Simulation summary

Ta-Ru compound Ta<sub>5</sub>Ru in Cmmm, No. 65; PBEsol (remark: without LO-TO splitting); highest Γ-point phonon frequency: 201 1/cm